According to r²SCAN, a-Si-Y-La-O-N (cation ratio Si:Y:La = 80:15:5, N/(N+O) = 0.61) (remark: a learned potential made the glass) has a DC dielectric constant of 9.81.